Q: What does HSE06 give for K2LaAgI6 [P-3m1] (remark: doubtful)?
A: The hole effective mass m<sub>h</sub>* harmonically averaged over directions is 1.255 mₑ.

Q: What does PBEsol give for Zn<sub>5</sub>S<sub>3</sub>Te<sub>2</sub> [No. 160]?
A: The hole effective mass m<sub>h</sub>* harmonically averaged over directions is 0.241 mₑ.

Task: estimate the r2SCAN result for BaCa<sub>2</sub>Mg<sub>6</sub>Sb<sub>6</sub> [No. 162].
Answer: hole effective mass m<sub>h</sub>* harmonically averaged over directions 0.259 mₑ, maximum zone-centre vibrational frequency of the computational cell 259.0 cm⁻¹ and enthalpy of mixing ΔH<sub>mix</sub> from the P-3m1 end members CaMg<sub>2</sub>Sb<sub>2</sub> and BaMg<sub>2</sub>Sb<sub>2</sub> 16.19 meV/atom

Q: What does PBEsol give for B<sub>3</sub>N<sub>2</sub>P [No. 119] (remark: doubtful)?
A: The hole effective mass m<sub>h</sub>* harmonically averaged over directions is 0.272 mₑ.

Q: What does r2SCAN-L give for Cs2NaAsBr2Cl4 [I4/mmm]?
A: The hole effective mass m<sub>h</sub>* harmonically averaged over directions is 2.705 mₑ.

Task: estimate the r2SCAN result for InGa<sub>2</sub>Al<sub>2</sub>N<sub>5</sub> [No. 119] (remark: doubtful).
Answer: hole effective mass m<sub>h</sub>* harmonically averaged over directions 0.562 mₑ

Q: What does r2SCAN give for SrZn<sub>2</sub>P<sub>2</sub> [No. 164] (3 GPa)?
A: The hole effective mass m<sub>h</sub>* harmonically averaged over directions is 0.239 mₑ.

Q: What does MS-B86bl give for LiNbTe2 [P63/mmc]?
A: The hole effective mass m<sub>h</sub>* harmonically averaged over directions is 0.899 mₑ.

Q: What does r2SCAN give for KBaSrO<sub>6</sub>I [No. 146] (remark: doubtful)?
A: The hole effective mass m<sub>h</sub>* harmonically averaged over directions is 3.409 mₑ.

Task: estimate the PBEsol result for Ra<sub>2</sub>MgF<sub>6</sub> [No. 139] (remark: doubtful).
Answer: hole effective mass m<sub>h</sub>* harmonically averaged over directions 3.000 mₑ

Task: estimate the r2SCAN result for Mg<sub>4</sub>AsPN<sub>6</sub> [No. 8].
Answer: hole effective mass m<sub>h</sub>* harmonically averaged over directions 1.343 mₑ, maximum zone-centre vibrational frequency of the computational cell 969.0 cm⁻¹ and enthalpy of mixing ΔH<sub>mix</sub> from the Cmc21 end members Mg<sub>2</sub>PN<sub>3</sub> and Mg<sub>2</sub>AsN<sub>3</sub> 6.321 meV/atom

Task: estimate the rev-vdW-DF2 result for Cs2Au2HfSe3S [P1] (remark: doubtful).
Answer: hole effective mass m<sub>h</sub>* harmonically averaged over directions 0.663 mₑ

Task: estimate the HISS result for Rb2ZnCl2Br2 [I4/mmm] (remark: doubtful).
Answer: hole effective mass m<sub>h</sub>* harmonically averaged over directions 2.424 mₑ

Q: What does PBEsol+U give for Cu<sub>4</sub>Hg<sub>2</sub>SiGeS<sub>8</sub> [No. 6]?
A: The hole effective mass m<sub>h</sub>* harmonically averaged over directions is 0.390 mₑ.

Q: What does MS0 give for AgZnSH [No. 166]?
A: The hole effective mass m<sub>h</sub>* harmonically averaged over directions is 0.558 mₑ.

Q: What does BEEF-vdW give for GaAlWO<sub>6</sub> [No. 163]?
A: The hole effective mass m<sub>h</sub>* harmonically averaged over directions is 1.558 mₑ, the Voigt–Reuss–Hill shear modulus is 86.30 GPa, the Hill-averaged Young's modulus is 222.8 GPa, the single-crystal elastic constant C11 is 351.6 GPa and the single-crystal elastic constant C12 is 135.7 GPa.